Calculated properties

When tetragonal Al$_{3}$NSb$_{2}$ (I-4m2) is calculated with DFT-r2SCAN, the lowest optical phonon at the zone centre (negative if imaginary) is 53.97 cm⁻¹.